MgNiO3 (space group #148)
functional: HSEsol
calculated largest energy gap near the Fermi level: 3.086 eV
calculated highest occupied to lowest unoccupied eigenvalue gap: 3.086 eV